Computed values

compound	space group	functional	ΔE_f [eV/atom]
PbCd7Cl12F6	P312	HSE06+D3	-1.49
PtSi₁₅O₃₂	C2/m, no. 12	PBEsol	-2.62